Computed values

Calculations on the neutral point defect C_i in Ag2Al7Ca3 [R-3m] (48-atom simulation cell, with respect to the elemental phases) with PBEsol yield a defect formation enthalpy ΔHf of 1.85 eV.
Calculations on a sheet of HfZrS2Se2 [P21/m] (2 layers) with MS1 (remark: doubtful: the k-points may have missed a band edge, or a crossing of bands) yield an E_vac − E_CBM of 5.09 eV.
With r2SCAN, we obtain for a neutral W vacancy (site 3 of 4) in Ta2NbW4 [Cm] (28-atom cell) an electronic density of states near the Fermi level (within about 0.4 eV) of 0.721 states/eV per atom.
With r2SCAN, we obtain for Nb3VAu2 [Amm2] a transverse sound velocity vt of the polycrystalline aggregate of 2.117 km/s and a Debye characteristic temperature from elastic data of 276.9 K.
With LDA, we obtain for the point defect In_Cd (site 3 of 4) in Cd4MgS8Zn3 [Pm] (sublattice concentration 1/8) (remark: doubtful: it includes the strain energy of another functional's geometry) a substitutional energy of 0.81 eV.
Calculations on the LaO3Sc (11-20) surface [P-6m2] (14.8 Å slab) with LDA yield an ionization potential (IP) of 5.18 eV.
Calculations on Re substituting for Mo in Nb3Mo3AgAl [R3] (8.33% Re) with r2SCAN yield an electronic density of states near the Fermi level (within about 0.4 eV) of 0.960 states/eV per atom.
Calculations on ordered Hf1.5Zr0.5Al [P-3m1] with PBEsol yield a volume of 19.5 Å³ per atom.
With r2SCAN, we obtain for Ti substituting for Sc (site 1 of 2) in Sc3SiS2 [C2/m] (1 in 15) a length of lattice vector a of 6.457 angstrom, a b of 11.28 angstrom, a unit-cell parameter c of 3.727 angstrom, a ⟨dNN⟩ (dopant site, 6-fold coordination) of 2.597 angstrom and a lattice volume change on a per-atom basis of -1.209 %.
With HSE06+SOC, we obtain for the neutral point defect Si_Bi in a sheet of BiSiTe3 (30-atom supercell) (remark: doubtful) a cell spin magnetic moment of 0.939 Bohr magnetons.
With PBEsol, we obtain for Co4Ge4NbZr2 [Imm2] a polycrystalline longitudinal sound velocity of 6.118 km/s, a transverse sound velocity vt of the polycrystalline aggregate of 3.358 km/s and a Debye characteristic temperature from elastic data of 460.4 K.
Calculations on the (010) surface of CoNiCu4 [Cm] (6.1 Å film) with LDA (remark: doubtful: it includes the strain energy of another functional's geometry) yield a γ_surf of 2.77 J m-2.
Calculations on a (100) film of YNi2Zn4 (about 10 Å thick (on the ordered crystal's own axes), with Mg for the outermost Zn) with HISS yield an electronic density of states near the Fermi level (within about 0.2 eV) of 0.469 states/eV per atom.
Calculations on the C40 Si2Ti (0001) surface (8.7 Å slab) with LDA yield a γ_surf of 2.10 J m-2.
Calculations on the neutral point defect Te_Hg (site 2 of 5) in CdHg5STe5 [Cm] (36-atom simulation cell, with respect to the elemental phases) with PBEsol yield a defect formation enthalpy ΔHf of 1.57 eV.
Calculations on Ir2La3NiZn3 [P-62m] with PET-OMat-S (machine-learned potential) yield a GH of 28.30 GPa, a Hill-averaged Young's modulus of 76.39 GPa, an elastic stiffness coefficient c11 of 107.4 GPa, an elastic stiffness coefficient c12 of 62.15 GPa, an elastic stiffness coefficient c13 of 74.45 GPa and an elastic stiffness coefficient c33 of 138.9 GPa.
Calculations on Fe substituting for Cu in ZrNiCuAl [F-43m] (1 in 8) with HSE06 yield an electronic density of states near the Fermi level (within about 0.4 eV) of 0.289 states/eV per atom and a degree of spin polarisation around EF of -13.84 %.
With HSE06, we obtain for a neutral Na vacancy in a sheet of Na2PdCl6 (36-atom cell) (remark: doubtful) an E_vac − E_CBM of 8.32 eV.
With LDA, we obtain for the (001) surface of Mg8PdAu2 [Immm] (12.5 Å film) (remark: doubtful: it includes the strain energy of another functional's geometry) a γ_surf of 1.25 J m-2.
Calculations on the CoTa5 (010) surface [Cmmm] (13.3 Å slab) with r2SCAN yield a mean nearest-neighbour distance of 2.657 angstrom, a geometric slab thickness excluding atomic radii of 11.09 angstrom and a shortest interatomic distance of 2.514 angstrom.
With PET-OMAD-S (machine-learned potential), we obtain for the neutral point defect V_Al (next to 1 As and 3 P) in Al2AsIn2P3 [Cm] (32-atom simulation cell, with respect to the elemental phases) a defect formation enthalpy ΔHf of 2.61 eV.
With HSE06, we obtain for the AuCo3Sn2 (10-10) surface [P-3m1] (3.7 Å slab) (remark: doubtful) an electronic density of states near the Fermi level (within about 0.2 eV) of 0.342 states/eV per atom.
Calculations on the neutral point defect V_N (next to 2 Hf, 2 Ti and 2 Zr) in Hf3N6Ti2Zr [P1] (36-atom supercell) with PBEsol yield an electronic density of states near the Fermi level (within about 0.4 eV) of 0.377 states/eV per atom.
With TM, we obtain for the neutral point defect W_Ti (next to 8 Ti and 6 W) in Ti3W5 [C2/m] (24-atom supercell) an electronic density of states near the Fermi level (within about 0.4 eV) of 0.915 states/eV per atom.
Calculations on TiPdNiAl [F-43m] with SevenNet-l3i5 (machine-learned potential) yield a softest optical mode frequency at q = 0 (negative if unstable) of 47.85 cm⁻¹.
With PET-MAD-S 1.6 (machine-learned potential), we obtain for the ordered Sr0.5Ca0.5Ga (010) surface [Amm2] (4.1 Å slab) a γ_surf of 0.70 J m-2.
Calculations on the neutral point defect Nb_Sb in GeNb2Sb2Si [P-4m2] (24-atom simulation cell, with respect to the elemental phases) with AM05 (remark: doubtful: it includes the strain energy of another functional's geometry) yield a defect formation enthalpy ΔHf of 2.63 eV.
Calculations on HfSeTa [P4/nmm] with r2SCAN+D3(BJ) yield an electronic density of states near the Fermi level (within about 0.4 eV) of 0.519 states/eV per atom.
With r2SCAN, we obtain for the Ga3La (001) surface [C2/m] (13.9 Å slab) a γ_surf of 1.01 J m-2.
With r2SCAN, we obtain for Rb substituting for Ba in BaAg2Sn2 [I4/mmm] (1 in 5) a length of lattice vector a of 4.859 angstrom, a unit-cell parameter c of 11.50 angstrom, a ⟨dNN⟩ (dopant site, 16-fold coordination) of 3.755 angstrom and a lattice volume change on a per-atom basis of 0.330 %.
Calculations on Ba2MnNiAs2N [P1] with r2SCAN (remark: doubtful) yield an electronic density of states near the Fermi level (within about 0.4 eV) of 0.294 states/eV per atom, a degree of spin polarisation around EF of 83.36 % and a largest local spin magnetic moment μ_spin of 2.937 Bohr magnetons.
With vdW-DF2, we obtain for a (110) film of MnPd4Cu4 (about 11 Å thick (on the ordered crystal's own axes)) a magnetic moment of 0.47 Bohr magnetons per atom.